According to DFT-r2SCAN, lead rhenium oxide (PbRe2O8) (P-3, No. 147) has a bulk modulus K of 16 GPa.
According to DFT-r2SCAN, rubidium ruthenium arsenide (Rb2RuAs2) (Ibam, No. 72) has a bulk modulus K of 24 GPa.
At the r²SCAN+rVV10 level, In2TeS4 (I4/m, No. 87) shows a bulk modulus K of 27 GPa.
According to DFT-r2SCAN, NbTa2Ti4Al3O20 (C2/m, No. 12) has a bulk modulus K of 195 GPa.
At the DFT-r2SCAN level, Cs2TiMo3O12 (C2) shows a bulk modulus K of 16 GPa.
At the r²SCAN+rVV10 level, copper indium titanium sulfide (Cu2In2TiS4) (P42/mcm, No. 132) shows a bulk modulus K of 41 GPa.
According to DFT-r2SCAN, NaBa2Cu3S5 (C2/m) has a bulk modulus K of 53 GPa.
According to r²SCAN+rVV10, magnesium indium aluminum telluride (MgInAlTe4) (I-4, No. 82) has a bulk modulus K of 30 GPa.
At the DFT-r2SCAN level, the Er-Mn-Co compound ErMnCo (Imma, No. 74) shows a bulk modulus K of 93 GPa.
According to DFT-r2SCAN, yttrium hafnium nitride (YHf2N3) (I4/mmm, No. 139) has a bulk modulus K of 238 GPa.
According to r²SCAN+rVV10, (NOF2)(BF4) (C2) has a bulk modulus K of 19 GPa.
According to DFT-r2SCAN, Sc4TiC4 (C2/m) has a bulk modulus K of 120 GPa.